Computed values

| crystal | space group | system | functional | work function [eV] |
|---|---|---|---|---|
| Sr<sub>3</sub>CaCu<sub>4</sub>O<sub>8</sub> | Pmmm, no. 47 | (010) surface, outermost layer a half layer of Cu<sub>4</sub>O<sub>4</sub>, subsurface Sr<sub>3</sub>CaO<sub>4</sub> | r2SCAN | 5.02 |
| Th3P4-type La<sub>3</sub>Te<sub>4</sub> | - | (100) surface, outermost layer a half layer of Te, subsurface La | r²SCAN+rVV10 | 3.30 |